Computed values

HSE06 predicts that Al₂BLa₃O₁₂Sc₂ in I4₁/acd has a total magnetic moment per atom of 0.00 μB per atom.

r2SCAN gives Sm3NiAl3Si2 in P-62m (remark: 4f moments left out) a total magnetic moment per atom of 0.00 μB per atom.

r2SCAN predicts that Ru₄ScTe₄Zr₃ in P4̄3m has a total magnetic moment per atom of 0.00 μB per atom.

LDA gives Au₂IrZnZr₂ in Amm2 a total magnetic moment per atom of 0.00 μB per atom.

r2SCAN gives Ag₃O₅S in Cc (remark: the magnetic order is undecided) a total magnetic moment per atom of 0.00 μB per atom.

r2SCAN+rVV10 gives Hg₅In₂Te₈ in I4̄m2 a total magnetic moment per atom of 0.00 μB per atom.

r2SCAN+U gives BaCu₃O₁₂Si₄ in C2/m (remark: the magnetic order is undecided) a total magnetic moment per atom of 0.15 μB per atom.

r2SCAN gives Ca2Y2Hf4N7 in P3m1 a total magnetic moment per atom of 0.00 μB per atom.

r2SCAN+rVV10 predicts that Na₃SbTe₃ in P2₁3 has a total magnetic moment per atom of 0.00 μB per atom.

r2SCAN gives Li2AcInSe4 in Ama2 a total magnetic moment per atom of 0.00 μB per atom.

r2SCAN predicts that Sc2Ti3N3 in P63/mmc has a total magnetic moment per atom of 0.00 μB per atom.

r2SCAN+rVV10 gives ordered Na₀.₅Li₁.₅CdIn₂S₅ in P2₁ a total magnetic moment per atom of 0.00 μB per atom.

r2SCAN predicts that BiMgO₃ in R3 has a total magnetic moment per atom of 0.00 μB per atom.

r2SCAN predicts that AgAuPt₄ in Cm (remark: the magnetic order is undecided) has a total magnetic moment per atom of 0.09 μB per atom.

r2SCAN+rVV10 gives Ga2HfS4 in P3m1 a total magnetic moment per atom of 0.00 μB per atom.

r2SCAN+rVV10 gives Eu₃Sb₄Zn₂ in C2/m a total magnetic moment per atom of 2.30 μB per atom.